Calculated properties

Task: estimate the r²SCAN result for Ni4Co4Ti (I4/mmm, no. 139) (remark: doubtful: it includes the strain energy of another functional's geometry).
Answer: mixing energy relative to TiNi8 and TiCo8 in the I4/mmm structure 23.46 meV per atom